Ti substituting for Al in a stack of amorphous Al₂O₃ sandwiched between TiN(001) electrodes, with 5.2 nm⁻² of excess O, 9.4 Å from the electrode's outer plane at interface 1, in the amorphous Al2O3, at a site bonded to 4 O, 8.6×10¹³ per cm² / HSE06 (remark: one site in one model) / charge state at the electrode Fermi level 1 e / Bader charge transfer from defect to electrode, in electrons gained by the electrode 0.36 / shortest interatomic distance from the Ti atom to a bonded neighbor, O 1.780 Å / Bader partial charge of Ti 2.37 e
interstitial H in a TiN(001)/a-HfO₂/TiN(001) stack, 6.5 Å from the electrode's outer plane at interface 1, in the amorphous HfO2, 8.6×10¹³ per cm² / r2SCAN (remark: one site in one model) / charge state at the electrode Fermi level -1 e / Bader charge transfer from defect to electrode, in electrons gained by the electrode -0.42 / Bader partial charge of H -0.59 e / shortest interatomic distance from the H atom to a bonded neighbor, Hf 1.920 Å
N on O's site in a stack of amorphous HfO2 and amorphous SiO2 between TiN(001) electrodes with 1.7 more O per nm², 5.0 Å from the electrode's outer plane at interface 1 (with the amorphous HfO2), in the amorphous HfO2, at a site bonded to 4 Hf, 8.6×10¹³ per cm² / r2SCAN (remark: one site in one model) / charge state at the electrode Fermi level -1 e / Bader charge transfer from defect to electrode, in electrons gained by the electrode -0.43 / Bader partial charge of N -1.77 e / shortest interatomic distance from the N atom to a bonded neighbor, Hf 2.170 Å